We ran r²SCAN+rVV10 on the reaction MoO2Br2 → MoO2Br2* (in which the surface's Si-N bond parts) at a full inhibitor layer of acetylacetone (enol) (bound by Hacac + NH2* → C5H7O2* + NH3; 3.4 per nm²), less one molecule per cell, on a-Si3N4 with 4.3 NH2/nm² and 4.3 NH/nm² (surface cell area 1.16 nm²) (remark: an unconfirmed saddle; one patch of a glass that a learned potential made; the slab has a lower form) and found that its d(O–Si) of the reacting pair at the TS is 1.77 Å, its d(Si–N) of the reacting pair at the TS is 2.38 Å and its d(Mo–N) of the reacting pair at the TS is 2.10 Å.

When the reaction MoO2Cl2 → MoO2Cl2* (in which the surface's O-Si bond parts) at a full inhibitor layer of aniline (bound by aniline → C6H6N* + H*; 1.4 per nm²) on dehydrated a-SiO2 (1.4 free OH nm⁻², strained and exposed Si) (surface cell area 1.45 nm²) is calculated with r²SCAN+rVV10 (remark: one patch of a glass that a learned potential made; the slab has a lower form), the reacting O-Si distance at the transition state (shorter of two) is 1.76 Å, the larger reactive O-Si separation at the transition state is 2.16 Å and the d(Mo–O) of the reacting pair at the TS is 2.04 Å.